First-principles data

formula, space group, system, theory, result
Co4Pd, R-3m, -, MEAM (force field), atomic volume 11.9 Å3/atom
Sn5GeN8, "R-3m, rhombohedral", -, LDA, Ge3N4–Sn3N4 mixing energy (Fd-3m endmembers as reference) 30.96 meV/atom
ZrSnSiGeO8, "I-4m2, tetragonal", -, BLYP, elastic tensor component C33 372.5 GPa; elastic tensor component C44 69.35 GPa; highest zone-center phonon frequency of the computed cell 886.9 cm-1; Sn2SiGeO8–Zr2SiGeO8 mixing energy (I-4m2 endmembers as reference) -11.79 meV/atom; νH 0.301; polycrystalline longitudinal elastic wave velocity vl 7.036 km/s
ScCoAl5, "P4/mmm, tetragonal", "neutral aluminum vacancy (VAl) (12-fold site), pure-element reservoirs, 28-atom supercell", r2SCAN, formation energy E_f 2.01 eV